First-principles data

Li4CoF7 (space group F-43m), (001) plane strained biaxially by +1.5% | PET-OMat-S (machine-learned potential) | energy relative to the unstrained cell 0.651 meV/atom | mean in-plane stress, positive in tension 0.428 GPa
Cs2ThF6 (space group P-62m) | DFT (PBEsol) | formation energy -3.6 eV/atom
Nb2GeSn (space group P-6m2) | DFT (PBE) | density 8.226 g/cm³ | mean distance to the nearest neighbour 2.739 Å | lattice constant a 3.242 Å | lattice constant c 8.364 Å | mean distance from the Nb site to its 4 nearest neighbours 2.739 Å
ZrCrN2 (space group P-3m1), cell parameters taken from ZrMoN2 | DFT (PBEsol) | density of states within about 0.2 eV of the Fermi level 0.561 states/eV per atom | mean Fermi velocity 2.536 10⁵ m/s | spin polarisation near the Fermi level 4.09 %
HfNb3N4 (space group C2/m) | DFT (r2SCAN) | volume 11 Å³/atom
CdZnS2 (space group Pm), +1.5% biaxial strain in the (001) plane | PBE+D3(BJ) | hole mass (harmonic mean over directions) 0.365 m_e
In2AlSbAs2 (space group P3m1) | MACE-MPA-0 (machine-learned potential) | bulk modulus 47 GPa
CSi2 (space group C2/m) | DFT (r2SCAN) | mean distance from the C site to its 4 nearest neighbours 1.705 Å